Calculated properties

Crystal & Space group & Theory & Remark & Result \\
\hline
Na4LiOsO6 & C2/m & r2SCAN & - & average QTAIM atomic volume of Na 7.7 Å^3; average QTAIM atomic volume of Li 3.5 Å^3; average QTAIM atomic volume of Os 9.5 Å^3; average QTAIM atomic volume of O 15.3 Å^3 \\
hexagonal bromide of Millon's base (Hg$_{2}$NBr) & P6$_{3}$/mmc, #194 & r2SCAN+rVV10 & - & Hg 5d orbital occupancy per atom 9.8; DOS-weighted average of E − E$_{VBM}$ over occupied Hg 5d states -6.09 eV; N 2p orbital occupancy per atom 4.5; DOS-weighted average of E − E$_{VBM}$ over occupied N 2p states -3.87 eV; Br 4p orbital occupancy per atom 5.8; DOS-weighted average of E − E$_{VBM}$ over occupied Br 4p states -0.93 eV \\
monoclinic Pd$_{2}$Zn & P2/m, #10 & r2SCAN & - & Pd–Zn nearest-neighbor distance 2.59 Å \\
Li3Nd2PmSe6 & C2/m & r2SCAN & 4f levels left out & E$_{hull}$ 0.0 meV per atom; density ρ 5.17 g/cm³ \\
Hf3SnB & Cmcm & r2SCAN & - & ε′(633 nm) 5.4; imaginary part of the relative permittivity at 633 nm 18 \\
hexagonal chromium dinitride (CrN$_{2}$) & P$\bar{6}$m2, #187 & HSE06 & - & computed electronic band gap 0.52 eV \\
orthorhombic NiCuAuZn & Pmmm, #47 & r2SCAN & - & Zn 3d orbital occupancy per atom 10; E$_{F}$-referenced center of mass of the occupied Zn 3d partial DOS -7.55 eV \\
tetragonal La$_{2}$ScRh$_{3}$Sb$_{4}$ & P$\bar{4}$m2, #115 & r2SCAN & - & worst-axis resistivity scaling figure of merit ρ$_{0}$ × λ 76.2 ×10⁻¹⁶ Ω m² \\
orthorhombic Rb$_{2}$PbBr$_{3}$Cl & Immm, #71 & r2SCAN+rVV10 shifted to the HSE06 gap & - & refractive index n$_{a}$ at 589 nm 1.89; index of refraction along b at a wavelength of 589 nm 2.04; real part of the refractive index for E ∥ c at 589 nm 1.89 \\
monoclinic RbCN$_{3}$O$_{6}$ & P2$_{1}$/c, #14 & r2SCAN & - & electron band mass 20.00 m_e \\
orthorhombic Sc$_{4}$GeTe$_{3}$ & Cmmm, #65 & HSE06 & - & computed electronic band gap 0.00 eV \\
HgIn2NpCl6 & R3 & HSE06 & - & computed electronic band gap 2.05 eV \\
Mg14ZnAl & Amm2 & r2SCAN & - & magnitude of the Al quadrupole coupling constant 3.48 MHz; highest Al NQR frequency 1.03 MHz \\
hexagonal NpSeF & P$\bar{6}$m2, #187 & r2SCAN & - & m$_{e}$* (∥ ab) 0.55 m_e; electron effective mass m$_{e}$* along the c direction 0.24 m_e \\
orthorhombic ordered MnGa$_{0.5}$Al$_{0.5}$ & Pmmm, #47 & r2SCAN & - & modulus of elasticity in shear 74.9 GPa; Young's modulus 180 GPa; negative ratio of transverse to axial strain 0.20; density ρ 6.13 g/cm³; inverse volume compressibility 100 GPa; universal anisotropy factor A$_{U}$ 0.90 \\
monoclinic PuP$_{4}$O$_{12}$ & C2/m, #12 & r2SCAN+U & - & E$_{hull}$ 0.0 meV per atom; density ρ 4.16 g/cm³ \\
Pr(SO4)(OH) & P21/c & r2SCAN & - & V$_{zz}$ at the H nucleus 4.08 ×10²¹ V/m²; η$_{Q}$(H) 0.02; magnitude of the H quadrupole coupling constant 0.282 MHz; highest H NQR frequency 0.213 MHz; V$_{zz}$ at the S nucleus 1.63 ×10²¹ V/m²; η$_{Q}$(S) 0.52 \\
trigonal Cs$_{3}$BaTc$_{2}$O$_{8}$ & P$\bar{3}$m1, #164 & r2SCAN & - & site-resolved magnetic moment (Tc) 0.62 Bohr magnetons \\
tetragonal LaCeHgO$_{2}$ & I4mm, #107 & r2SCAN & - & reflectivity for light of wavelength 450 nm 25 %; reflectivity for light of wavelength 550 nm 24 %; reflectivity for light of wavelength 633 nm 30 %; reflectivity for light of wavelength 650 nm 31 % \\
La8FePd2 & C2/m & r2SCAN & - & formation energy -0.19 eV/atom \\
Ti4Zn2CN & P-3m1 & r2SCAN & - & formation energy -0.88 eV/atom \\
monoclinic MgGa$_{2}$GeO$_{6}$ & C2/c, #15 & HSE06 & - & computed electronic band gap 4.08 eV \\
trigonal RbPdCr$_{2}$O$_{8}$ & P$\bar{3}$, #147 & r2SCAN shifted to the HSE06 gap & - & RI (long-wavelength limit) 2.34; optical dielectric constant 5.46; 589 nm refractive index 2.78; birefringence in the long-wavelength limit 0.222; birefringence at a wavelength of 589 nm 1.430; E$_{onset}$ (direct absorption, α = 1/μm) 1.79 eV \\
PdSiSeS2 & C2/m & r2SCAN+rVV10 & - & hole effective mass at 10 degrees from the crystallographic a direction 1.4 m_e; hole eff. mass (b direction) 2.6 m_e; effective mass of holes at 10° to the ab-plane normal 3.1 m_e \\
Ba2NbS4 & I4/mmm & r2SCAN+rVV10 & - & Nb–S nearest-neighbor distance 2.40 Å; Ba–S nearest-neighbor distance 3.08 Å \\
triclinic ZnAl$_{2}$Te$_{2}$Se$_{2}$ & P1, #1 & r2SCAN+rVV10 & - & average QTAIM atomic volume of Zn 15.8 Å^3; average QTAIM atomic volume of Al 7.3 Å^3; average QTAIM atomic volume of Te 43.1 Å^3; average QTAIM atomic volume of Se 36.4 Å^3 \\
tetragonal CaYPt$_{2}$ & P4/mmm, #123 & r2SCAN & - & volume 21.1 Å^3/atom \\
orthorhombic TiTa$_{2}$Nb$_{2}$B$_{6}$ & Cmmm, #65 & r2SCAN & - & modulus of elasticity in shear 228 GPa; Young's modulus 539 GPa; negative ratio of transverse to axial strain 0.18; density ρ 9.43 g/cm³; inverse volume compressibility 281 GPa; universal anisotropy factor A$_{U}$ 0.08 \\
LiSr2US5 & Cmc21 & r2SCAN shifted to the HSE06 gap & - & RI (long-wavelength limit) 2.33; optical dielectric constant 5.44; 589 nm refractive index 2.53; birefringence in the long-wavelength limit 0.223; birefringence at a wavelength of 589 nm 0.295; E$_{onset}$ (direct absorption, α = 1/μm) 2.34 eV \\
monoclinic ZrCuZn$_{3}$ & P2$_{1}$/m, #11 & r2SCAN & - & ε′(633 nm) -2.8; imaginary part of the relative permittivity at 633 nm 17 \\
tetragonal Ti$_{2}$SiSb$_{3}$ & P$\bar{4}$m2, #115 & r2SCAN & - & V$_{zz}$ at the Ti nucleus -2.03 ×10²¹ V/m²; η$_{Q}$(Ti) 0.35; magnitude of the Ti quadrupole coupling constant 12.2 MHz; highest Ti NQR frequency 2.57 MHz; V$_{zz}$ at the Si nucleus -5.17 ×10²¹ V/m²; η$_{Q}$(Si) 0.00 \\
6-MnP4 & P-1 & r2SCAN & - & bulk modulus B$_{0}$ 144 GPa \\